At the r2SCAN+rVV10 level, the reaction Ga(CH3)3(g) → Ga(CH3)2* + CH3* (dissociative adsorption; Ga(CH3)2 goes to the P atom and CH3 to the In atom) at two top atoms that face each other across a trough (bare In and bare P) on clean InP(110) surface (simulation cell of area 1.47 nm²) shows a TS bond length of the new Ga-P bond of 2.45 angstrom, a TS bond length of the new C-In bond of 2.36 angstrom, a saddle-point distance R(Ga···C) of the bond broken in the reaction of 2.24 angstrom and a TS imaginary frequency (lower bound) of 200 1/cm.
At the optB88-vdW//rev-vdW-DF2 level, SiH₂Cl₂ on Si-terminated tetragonal WSi₂(112) with 6.4 preadsorbed Br atoms per nm² (A = 1.24 nm²) (remark: the same calculation in rev-vdW-DF2 missed its lab check on clean surfaces; the surface itself rearranges; an adsorbed state may be short-lived; the layer has a lower arrangement that the search missed) shows an adsorbate binding energy (negative = attractive) of -0.49 eV and a change in adsorption energy relative to the clean surface (positive = weaker binding) of -0.03 eV.
According to r2SCAN, a Zn atom (bonded to 4 O at 1.94 to 2.00 Å) in amorphous InZnO_x (In/Zn = 1/1) (pristine, quenched model 6) (remark: such values missed their lab check; a learned potential made the glass) has a ⁶⁷Zn C_Q of 29.5 MHz and a quadrupole asymmetry parameter η of 0.22.
At the r2SCAN level, Sc_Be in α-beryllium oxide shows a dNN(Sc–O) at q = +1 of 1.92 angstrom, a scandium displacement from the lattice site in the +1 charge state of 0.12 angstrom, a dNN(Sc–O) at q = 0 of 1.95 angstrom, a scandium displacement from the lattice site in the 0 charge state of 0.22 angstrom, a dNN(Sc–O) at q = -1 of 2.02 angstrom and a scandium displacement from the lattice site in the -1 charge state of 0.33 angstrom.
According to TASK, Al₂SiO₅/GaN(0001) interface with a nearby oxygen vacancy (depth 3.0 Å in a-Al₂SiO₅ from interface 1 (Ga-face GaN (0001) against Al₂SiO₅), site coordinated by 1 Al and 1 Si) (remark: one site in one model; includes a wider rearrangement of the stack; not converged with the cell's size; a lower structure may be missing; the same calculation in HSE06 missed its lab check) has an effective correlation energy U for defect charge q = +1 of -1.28 eV.
According to r2SCAN, an O atom (bonded to 3 In; 2.56 Å from the defect) at interstitial H (charge -1; as H on metal; nearest metals In at 1.8 Å, In at 1.9 Å, In at 3.0 Å, In at 3.1 Å and In at 3.1 Å) in amorphous InGaO_x (In/Ga = 3/1) (remark: such values missed their lab check; a learned potential made the glass; usually not the lowest form at this charge) has a ¹⁷O quadrupole coupling C_Q (eQV_zz/h) of 2.83 MHz and a quadrupole asymmetry parameter η of 0.89.
At the r2SCAN+rVV10 level, α-MoO₃(010) following HCl adsorption on the bare surface to θ = 10.8 nm⁻² (cell area 1.29 nm²) (remark: a rebuilt layer, which a real surface needn't reach; the slab may be too thin) shows a mean Bader charge of lifted surface O bonded to 2 H from the added atoms, before modification of -0.79 e, a mean Bader charge after the modification, lifted surface O bonded to 2 H of the added atoms of -1.22 e, a mean d(O–Mo) of intact back bonds before modification (lifted surface O bearing 2 added H) of 2.180 angstrom and a mean interatomic distance r(O–Mo) in the modified structure for intact back bonds of outward-displaced surface O coordinated by 2 added H of 2.093 angstrom.
At the HSE06 ΔSCF level, an O atom (bonded to 2 Si at 1.61 to 1.75 Å with an angle of 127°; 2.6 Å from the defect's centre; 0.8 Å into the amorphous SiO2 from the interface at the Si face (0001) of 4H-SiC) at a C vacancy (charge -2; 1.3 Å into the 4H-SiC from the interface at the Si face (0001) of 4H-SiC) in a stack of SiO₂ on the (0001) and (000-1) surfaces of 4H-SiC (remark: atoms' shifts narrowly missed their lab check; one small model of the interface) shows an O 1s core-level shift relative to the same atom in the defect-free structure of -2.13 eV.
According to r2SCAN, BP (F-43m) with Ge on 3.12% of the P sites (1.3×10²¹ cm⁻³) (periodic array of neutral dopants, at the undoped r2SCAN lattice, no spin-orbit coupling) (remark: the same calculation in HSE06 missed its lab check) has a calculated ΔEg (undoped host, same hole density, jellium background) of 0.020 eV, an optical effective mass m*_opt of the dopant-free host with as many holes and a uniform neutralizing background of 0.417 m0 and an unscreened free-carrier plasma energy of the dopant-free host under p-type jellium doping to the same carrier concentration of 2.11 eV.
At the DD-PBE0 on HSE06 geometries level, Si on Al's site next to Zr on Al's site in alpha-Al2O3 [R-3c] (charge -1, spin 1/2, about C1 symmetry, nucleus: O with 2 Al at 1.73 to 1.74 Å and 1 Zr at 2.10 Å, 2.1 Å from the atom with the most spin) (remark: this charge is never the stable one) shows an isotropic ¹⁷O hyperfine constant A_iso of -1.02 MHz, an anisotropic part b of the ¹⁷O hyperfine interaction (A∥ = a_iso + 2b) of -5.25 MHz, an eQV_zz/h at the ¹⁷O nucleus of -2.80 MHz and a net unpaired spin inside the atomic Voronoi polyhedron of 0.053 electrons.
According to DD-PBE0, Cl_i in a-In-Ga-Zn-O (In:Ga:Zn = 1:3:6) (for EF at the CB minimum and ½Cl₂ as the reservoir, at the position where Cl settles at charge -1 as chloride, with bond distances of 2.55 Å to In and of 2.58 and 2.64 Å to Zn) (remark: a learned potential made the glass; not checked against measurements; one site in one model) has an E_f (q = -1) of -1.97 eV.
According to harmonic transition-state theory on optB88-vdW//rev-vdW-DF2, the reaction Ir(MeCp)(cod)* + O* → Ir(MeCp)* + cyclo[CH(O)CH2CH2CHCHCH2CH2CH]* on Ir(211) (cod: 1,5-cyclooctadiene) (remark: the same calculation in rev-vdW-DF2 missed its lab check on barriers; an adsorbate's ring lies on the surface, and has nearly left its metal; a much lower path may exist) has a log10 k_fwd (s⁻¹ per site, unit coverages) at 200 °C of -16.4, a log10 k_fwd (s⁻¹ per site, unit coverages) at 300 °C of -11.0 and a log10 k_fwd (s⁻¹ per site, unit coverages) at 400 °C of -7.2.
According to PBEsol on HSE06 geometries, the Li_Zn–Zn_Ga pair in IGZO [P2/m, #10] (Ga and Zn ordered in rows, charge +1, spin 3/2, about C1 symmetry, nucleus: Li with 5 O at 1.91 to 2.31 Å, part of the defect, 1.97 Å from the atom with the most spin) has an isotropic hyperfine constant a(⁷Li) of -1.35 MHz, a lithium-7 axial hyperfine parameter (A∥ − a_iso)/2 of 0.59 MHz, a ⁷Li quadrupolar coupling constant CQ of 0.08 MHz and a net unpaired spin inside the atomic Voronoi polyhedron of -0.005 electrons.
According to harmonic transition-state theory on rev-vdW-DF2, the reaction Ru(dmbd)(CO)3* → Ru(CH3C(CH2)C(CH2)CH2)(CO)3* + H* on Ru(10-15) precovered with 1.2 dmbd per nm² (1.69 nm² cell, dmbd: 2,3-dimethylbutadiene) (remark: this method missed its lab check on clean surfaces' barriers; an adsorbed state may be short-lived; may be too fast, as any rise to the separated fragments isn't counted) has a log10 of the rate constant of the forward reaction in s⁻¹ at 200 °C of 4.1, a log10 of the rate constant of the forward reaction in s⁻¹ at 300 °C of 5.3 and a log10 of the rate constant of the forward reaction in s⁻¹ at 400 °C of 6.1.
According to r2SCAN molecular dynamics, one impact of a neutral 25 eV F atom on bare monoclinic HfO2(-111) (incident along the normal, on a line that passes 0.80 Å from O 1.2 Å below the top and 1.59 Å from Hf 1.2 Å below the top, slab at 0 K, depths below the host's highest atom, negative above it) (remark: one trajectory, not a mean) has a depth z of the projectile 0.6 fs into the simulation of -2.46 angstrom, a depth z of the projectile 4.5 fs into the simulation of -1.83 angstrom, a depth z of the projectile 8.4 fs into the simulation of -1.20 angstrom, a depth z of the projectile 12.3 fs into the simulation of -0.57 angstrom, a depth z of the projectile 16.3 fs into the simulation of 0.06 angstrom and a depth z of the projectile 21.2 fs into the simulation of 0.66 angstrom.
According to HSE06 ΔSCF on r2SCAN+rVV10 geometries, a C atom (in CH3Zn; bonded to 3 H and Zn) of reacted ZnMe2 (split into CH3Zn (on Ge) and CH3 (on Si)) on H/Si₀.₅Ge₀.₅(100)-(2×1) with two H per dimer, one on each atom (adsorbate coverage of 0.82 per nm²) (remark: not checked against measurements; one random arrangement of the alloy; other products may be lower; a charge-transfer final state, so the main line may lie higher) has a core-level C 1s binding-energy shift (relative to C bonded to 3 H and Zn in gaseous ZnMe2) of -1.00 eV.
According to r2SCAN+rVV10//rev-vdW-DF2, the reaction AlCl3* → AlCl2* + Cl* on Al-terminated Al3Ta(110) precovered with 3.6 N(CH3)2 per nm² (1.4 nm² cell) (remark: the same calculation in rev-vdW-DF2 missed its lab check on clean surfaces' barriers; no saddle, and the path may rise further) has a forward barrier on the proposed reaction coordinate, measured from the adsorbed reactant of 0.94 eV and a barrier along the proposed path, relative to the gas-phase reactant of -1.04 eV.
At the r2SCAN ΔSCF level, the nearest metal to an H on metal at interstitial H (charge -1) in amorphous In-Zn oxide (In:Zn = 1:3) (remark: not checked against measurements; a learned potential made the glass; some sites may ionize in a larger cell; some sites aren't minima in HSE06; some sites include a lasting rearrangement of the glass; most sites probably have a lower form) shows a 1σ width of the Zn 2p core-level shift (CLS) distribution for the 26 sites where that species is Zn of 0.25 eV.
According to optB88-vdW//rev-vdW-DF2, the reaction Al(CH₃)₂BrCl* + ZrBr₃* → Zr(CH₃)Br₃* + Al(CH₃)BrCl* on Al-terminated D023-ZrAl₃(110) (remark: this method puts whole depositions too far uphill) has an energy of reaction with all species adsorbed separately of -0.77 eV.
At the harmonic transition-state theory on rev-vdW-DF2 level, the reaction Al(C2H5)2Cl* → Al(C2H5)Cl* + C2H5* on Al-terminated Ni2Al3(10-11) (remark: this method missed its lab check on barriers) shows a log10 of the rate constant of the forward reaction in s⁻¹ at 200 °C of 9.7, a log10 of the rate constant of the forward reaction in s⁻¹ at 300 °C of 10.1, a log10 of the rate constant of the forward reaction in s⁻¹ at 400 °C of 10.3, a log10 of the reverse reaction rate per site in s⁻¹ at unit coverages and 300 °C of 7.1 and a log₁₀ of the surface reaction probability per collision from the gas phase at 300 °C of 0.0.
According to transition-state theory on r2SCAN+rVV10, Sb_1 on Mo(211) (remark: this method missed its lab check on barriers; the slab's magnetism may be an artefact) has a per-path rate constant for hopping in the direction with the second-lowest barrier at 25 °C of 5.2e-15 s⁻¹, a per-path rate constant for hopping in the direction with the second-lowest barrier at 100 °C of 1.1e-09 s⁻¹, a per-path rate constant for hopping in the direction with the second-lowest barrier at 250 °C of 0.0014 s⁻¹ and a per-path rate constant for hopping in the direction with the second-lowest barrier at 400 °C of 3.2 s⁻¹.
According to r2SCAN, a Zn atom (bonded to 5 O; 3.03 Å from the defect) at an O vacancy with one H 3.7 Å away (charge -1; as H on metal; the missing O was bonded to 2 In and 2 Zn; the metals nearest to the vacant site are Zn at 1.8 Å, In at 2.0 Å, Zn at 2.3 Å, In at 2.7 Å and In at 3.4 Å) in amorphous phase of In-Ga-Zn-O with 5:1:6 cation stoichiometry (remark: such values missed their lab check; a learned potential made the glass; it may ionize in a larger cell; metals trap two of the electrons, and in HSE06 such forms are almost never as stable as charge +1) has a ⁶⁷Zn C_Q of 18.3 MHz and a quadrupole asymmetry parameter η of 0.88.
At the DD-PBE0 on HSE06 geometries level, the N_O–N_O pair in cubic yttrium oxide [Ia3̄, #206] (charge -1, spin 1/2, about C2 symmetry, nucleus: Y with 2 N at 2.25 to 2.26 Å and 4 O at 2.30 to 2.35 Å, 2.25 Å from the atom with the most spin) (remark: this charge is never the stable one; the isotropic part lacks core polarization) shows an A_iso(⁸⁹Y) of 13.3 MHz and an Y-89 axial HFCC b (A∥ = a_iso + 2b) of 0.17 MHz.
According to PBEsol on r2SCAN+rVV10 geometries, a shorted MIM capacitor with a wurtzite Zn₀.₆₇Mg₀.₃₃O(0001) dielectric and Au(111) electrodes (8 cation layers thick, ordered alloy with minority cations in zigzag chains, fcc Au strained to match the film, abrupt interfaces, single domain) (remark: the same calculation in r2SCAN+rVV10 missed its lab check; an electrode reconstructed; a band edge may be pinned at the Fermi level; includes any change in the interface's bonding) has an n-type Schottky barrier for P away from the electrode relative to P toward it of 0.49 eV.